Calculated properties

cesium silver platinum telluride (Cs$_{2}$Ag$_{2}$PtTe$_{3}$) (space group No. 11) was studied in r2SCAN, where its formation enthalpy equals -0.61 eV atom⁻¹.
Au$_{2}$SiS$_{3}$ (space group No. 2) was studied in r2SCAN, where its bulk modulus equals 8 GPa.